First-principles data

At the EAM (force field) level, ZrTiCu2 [Amm2] (-0.8% biaxial strain in the (100) plane) (remark: doubtful: it relaxed to a cell whose proportions differ from the given one's by over 8%) shows a ΔE vs. the undeformed cell of 1.144 meV/atom and a half-trace of the in-plane stress tensor (compression negative) of -1.548 GPa.